r2SCAN+U+rVV10 gives MgCrCl4 (space group C2/c) a CBM effective mass of 8.30 mₑ.
DFT-r2SCAN gives LiVO2(TeO3) (space group P2_12_12_1) a CBM effective mass of 16.00 mₑ.
r2SCAN+rVV10 gives PbHfCl6 (space group P-31c) a CBM effective mass of 11.00 mₑ.
DFT-r2SCAN predicts that KCu2NbS4 (space group Ama2) has a CBM effective mass of 2.40 mₑ.
r2SCAN+rVV10 predicts that KBeSbSe3 (space group P2_1/m) has a CBM effective mass of 0.80 mₑ.
r2SCAN+rVV10 predicts that DyHI2 (space group R3m) has a CBM effective mass of 0.77 mₑ.
DFT-r2SCAN predicts that YAgHfS4 (space group Imma) has a CBM effective mass of 0.43 mₑ.
DFT-r2SCAN gives Rb2HPO4 (space group P21) a CBM effective mass of 0.49 mₑ.
DFT-r2SCAN gives Sr2AgFe2N3 (space group C2/c) a CBM effective mass of 0.91 mₑ.
DFT-r2SCAN predicts that Mn3FeS4 (space group P-43m) has a CBM effective mass of 1.50 mₑ.
r2SCAN+rVV10 predicts that C14H15NOS (space group Pc) has a CBM effective mass of 2.90 mₑ.
DFT-r2SCAN gives K3(SeO4)F (space group I4/mcm) a CBM effective mass of 0.67 mₑ.
r2SCAN+rVV10 gives Cs2Tm2HfS6 (space group C2/m) a CBM effective mass of 0.63 mₑ.
r2SCAN+rVV10 gives GdI2 (gadolinium diiodide) (space group R3m) a CBM effective mass of 31.00 mₑ.
r2SCAN+U predicts that SrWF5 (space group C2/c) has a CBM effective mass of 0.62 mₑ.
HSE06 + SOC predicts that AgHg2InSe4 (space group I-42m) has a CBM effective mass of 0.05 mₑ.